DFT results

When a Cl atom (in a molecule with no bond to the surface; bonded to Cl) of intact adsorbed Cl2 on β-Si3N4(0001) with 6.0 NH2 and 6.0 NH per nm² (coverage 0.67 per nm²) is calculated with PBEsol ΔSCF on r2SCAN+rVV10 geometries (remark: not checked against measurements; less sure, as electrons probably drifted into a level that the hole pulls down; a charge-transfer final state, so the main line may lie higher), the Cl 2p3/2 binding energy shift relative to Cl bonded to Cl in gas-phase Cl₂ is -5.58 eV.
We ran RPBE ΔSCF on r2SCAN+rVV10 geometries on a Cl atom (in Cl4W; bonded to W, and to Pd of the surface; one of 3 alike) of the adsorbed product of the step WCl5 → WCl4* + Cl* on bare Pd(111) surface (adsorbed at a surface density of 0.95 × 10¹⁴ per cm²) (remark: not checked against measurements; the product may have lower forms) and found that its ΔBE(Cl 2p3/2) vs. Cl bonded to H in HCl(g) (adsorbate-free surface work function Φ added) is -4.08 eV.
When a Cl atom (in Cl3Si; bonded to Si, and to Co of the surface; one of 2 alike) of the adsorbed product of the step SiCl4 → SiCl3* + Cl* on bare Co(0001) surface (adsorbed at a surface density of 1.19 × 10¹⁴ per cm²) is calculated with r2SCAN ΔSCF on r2SCAN+rVV10 geometries (remark: not checked against measurements; the product may have lower forms), the ΔBE(Cl 2p3/2) vs. Cl bonded to Si in SiCl₄(g) (adsorbate-free surface work function Φ added) is -2.77 eV, the Cl 2p3/2 BE shift, initial-state part (adsorbate-free surface WF added, reference: Cl bonded to Si in gas-phase SiCl₄) is 0.10 eV and the Cl 2p3/2 BE shift due to final-state effects, referenced to Cl bound to Si in SiCl₄ vapor (WF of the adsorbate-free surface added to the BE) is -2.87 eV.
We ran r2SCAN ΔSCF on r2SCAN+rVV10 geometries on a Cl atom (bonded to Hf of the surface) of reacted SiH3Cl (split into SiH3 (on O) and Cl (on Hf)) on amorphous HfO₂ with 6.7 OH groups/nm² (adsorbed at a surface density of 0.84 × 10¹⁴ per cm²) (remark: not checked against measurements; one small patch, and a learned potential made the glass; other products may be lower) and found that its Cl 2p3/2 BE shift (reference: Cl attached to Si in SiH₃Cl vapor) is -3.47 eV, its Cl 2p3/2 BE shift, initial-state part (reference: Cl bonded to Si in gas-phase SiH₃Cl) is -1.88 eV and its Cl 2p3/2 core-level shift minus its initial-state part, relative to Cl bonded to Si in gas-phase SiH₃Cl is -1.59 eV.
When a Cl atom (in Cl5Si2; bonded to Si; one of 5 alike) of reacted Si2Cl6 (split into Cl5Si2 (on O) and Cl (on Zn)) on hydroxylated wurtzite ZnO(0001), with 5.6 bridging OH per nm² (coverage 0.92 per nm²) is calculated with HSE06 ΔSCF on r2SCAN+rVV10 geometries (remark: not checked against measurements; the slab has an unscreened polarization field; other products may be lower), the Cl 2p3/2 BE shift (reference: Cl attached to Si in Si₂Cl₆ vapor) is -2.55 eV.
We ran r2SCAN ΔSCF on r2SCAN+rVV10 geometries on a Cl atom (bonded to Si, and to Al of the surface) of intact adsorbed SiHCl3 on a-Al₂O₃ with F coverage of 7.2 nm⁻² (adsorbed at a surface density of 0.90 × 10¹⁴ per cm²) (remark: not checked against measurements; one small patch, and a learned potential made the glass; the surface is metastable, as it has a lower form; at best metastable, as a reacted form is lower) and found that its Cl 2p3/2 BE shift (reference: Cl attached to Si in SiHCl₃ vapor) is 0.42 eV, its Cl 2p3/2 BE shift, initial-state part (reference: Cl bonded to Si in gas-phase SiHCl₃) is 1.46 eV and its Cl 2p3/2 core-level shift minus its initial-state part, relative to Cl bonded to Si in gas-phase SiHCl₃ is -1.04 eV.
We ran RPBE ΔSCF on r2SCAN+rVV10 geometries on a Cl atom (bonded to Ge, and to Cu of the surface; one of 2 alike) of intact adsorbed GeCl2 on bare Cu(111) surface (adsorbed at a surface density of 1.14 × 10¹⁴ per cm²) (remark: not checked against measurements; at best metastable, as a reacted form is lower) and found that its ΔBE(Cl 2p3/2) vs. Cl bonded to Ge in GeCl₂(g) (adsorbate-free surface work function Φ added) is -2.53 eV.
We ran HSE06 ΔSCF on r2SCAN+rVV10 geometries on a Cl atom (bonded to 3 F, and to N of the surface) of intact adsorbed ClF3 on Si(100)-2×1 surface saturated with H–Si–Si–NH₂ dimers, all oriented the same way within a row (adsorbed at a surface density of 0.85 × 10¹⁴ per cm²) (remark: not checked against measurements; at best metastable, as a reacted form is lower; less sure, as electrons probably drifted into a level that the hole pulls down) and found that its E_B(Cl 2p3/2) − E_B(Cl 2p3/2 of Cl bonded to 3 F in gas-phase ClF₃) is -5.71 eV.
We ran PBEsol ΔSCF on r2SCAN+rVV10 geometries on a Cl atom (in ClF, which has no bond to the surface; bonded to F) of reacted ClF3 (split into ClF (with no bond to the surface) and 2 × F (on Si)) on 4H-SiC(0001):H (one H on every first-layer Si) (adsorbed at a surface density of 1.02 × 10¹⁴ per cm²) (remark: not checked against measurements; other products may be lower; less sure, as electrons probably drifted into a level that the hole pulls down; a charge-transfer final state, so the main line may lie higher) and found that its E_B(Cl 2p3/2) − E_B(Cl 2p3/2 of Cl bonded to 3 F in gas-phase ClF₃) is -7.76 eV.
When a Cl atom (in Cl3Hf; bonded to Hf) of reacted HfCl4 (split into Cl3Hf (on O and Y) and Cl (on Y)) on adsorbate-free Y₂O₃(111) in the bixbyite structure (adsorbed at a surface density of 0.52 × 10¹⁴ per cm²) is calculated with HSE06 ΔSCF on r2SCAN+rVV10 geometries (remark: not checked against measurements; other products may be lower), the Cl 2p3/2 BE shift (reference: Cl attached to Hf in HfCl₄ vapor) is -3.55 eV.
When a Cl atom (bonded to Ti of the surface) of reacted MoO2Cl2 (split into ClMoO2 (on O and Ti) and Cl (on Ti)) on bare rutile TiO2(110) (coverage 0.87 per nm²) is calculated with HSE06 ΔSCF on r2SCAN+rVV10 geometries (remark: not checked against measurements; other products may be lower), the Cl 2p3/2 BE shift (reference: Cl attached to Mo in MoO₂Cl₂ vapor) is -2.57 eV.
We ran PBEsol ΔSCF on r2SCAN+rVV10 geometries on a Cl atom (bonded to Al of the surface) of the adsorbed product of the step WCl5 → WCl4* + Cl* on bare Al(111) (coverage 0.91 per nm²) (remark: not checked against measurements; the product may have lower forms) and found that its ΔBE(Cl 2p3/2) vs. Cl bonded to H in HCl(g) (adsorbate-free surface work function Φ added) is -5.18 eV.
We ran RPBE ΔSCF on r2SCAN+rVV10 geometries on a Cl atom (bonded to 3 Ta of the surface) of the adsorbed product of the step SiH2Cl2 → SiH2Cl* + Cl* on bare Ta(110) surface (adsorbed at a surface density of 0.81 × 10¹⁴ per cm²) (remark: not checked against measurements; the product may have lower forms) and found that its ΔBE(Cl 2p3/2) vs. Cl bonded to Si in SiH₂Cl₂(g) (adsorbate-free surface work function Φ added) is -1.98 eV.
When a Cl atom (bonded to Hf; one of 2 alike) of intact adsorbed HfCl4 on bare In₀.₅Ga₀.₅As(110) surface (adsorbed at a surface density of 0.69 × 10¹⁴ per cm²) is calculated with PBEsol ΔSCF on r2SCAN+rVV10 geometries (remark: not checked against measurements; the alloy is an ordered stand-in), the Cl 2p3/2 BE shift (reference: Cl attached to Hf in HfCl₄ vapor) is -2.56 eV.
We ran HSE06 ΔSCF on r2SCAN+rVV10 geometries on a Cl atom (in Cl2HSi; bonded to Si) of reacted SiHCl3 (split into Cl2HSi (on Al and N) and Cl (on Al)) on bare AlN(101̄0) surface (adsorbed at a surface density of 1.08 × 10¹⁴ per cm²) (remark: not checked against measurements; other products may be lower) and found that its Cl 2p3/2 BE shift (reference: Cl attached to Si in SiHCl₃ vapor) is -1.81 eV.
We ran HSE06 ΔSCF on r2SCAN+rVV10 geometries on a Cl atom (in Cl3Si; bonded to Si; one of 3 alike) of the adsorbed product of the step O-H* + SiCl4 → O-SiCl3* + HCl on Ge(100)-2×1 surface saturated with H–Ge–Ge–OH dimers, all oriented the same way within a row (adsorbed at a surface density of 0.78 × 10¹⁴ per cm²) (remark: not checked against measurements; the product may have lower forms) and found that its Cl 2p3/2 BE shift (reference: Cl attached to Si in SiCl₄ vapor) is -1.64 eV.